When a thin (110)-oriented layer of NiRh2Cs2S4 (about 8 Å thick (on the ordered crystal's own axes), with Te for the outermost S) is calculated with BEEF-vdW (remark: doubtful), the workfunction is 3.8 eV.
We ran TASK on a (010)-oriented orthorhombic ordered HgSe0.5Te0.5 surface [Pmn21] (9.0 Å film) and found that its calculated smallest direct gap is 1.075 eV.
We ran rev-vdW-DF2 on a freestanding sheet of CdCl2-type cobalt chloride [R-3m] (1 layer) and found that its VBM depth below vacuum is 6.4 eV.
When cubic PdPtZrSc [F-43m] is calculated with r²SCAN+SOC (remark: doubtful: it includes the strain energy of another functional's geometry), the heat of formation is -1.0 eV atom⁻¹.
When tetragonal NbTa2Hf2C5 [I4/mmm] is calculated with PBEsol, the lowest q = 0 optical phonon frequency ν_opt (minus sign if imaginary) is 95.33 cm-1.
When the neutral V_Si defect (next to 1 Ge and 3 Si) in orthorhombic ordered Ge0.25Si0.75 [Pmm2] (32-atom cell, Ge-rich) is calculated with PET-OMat-S (machine-learned potential), the formation enthalpy is 3.4 eV.
When the Sb_Te defect (site 1 of 3) in trigonal W3NbS5Te3 [P3m1] (1 in 12) is calculated with r²SCAN-L, the electronic density of states near the Fermi level (within about 0.4 eV) is 0.390 states/eV per atom.
When rhombohedral Rh3VY2 [R-3m] is calculated with r²SCAN, the heat of formation is -0.8 eV atom⁻¹.
When the (010) surface of MgSn5Te6 [C2/m] (13.2 Å film) is calculated with r²SCAN, the E_vac − E_CBM is 3.9 eV.
When a (10-10)-oriented hexagonal Al2Zr6P surface [P-62m] (19.5 Å film) is calculated with LDA, the workfunction is 3.9 eV.
We ran PBEsol on a (110)-oriented cubic CuPd2Mg surface [Fm-3m] (4.3 Å film) and found that its calculated VBM–CBM gap is 0.0 eV.
We ran LDA on the neutral V_Ag defect (site 2 of 2) in rhombohedral Ag4GeSb3Te8 [R-3m] (32-atom cell, from the pure elements) and found that its formation enthalpy is 0.1 eV.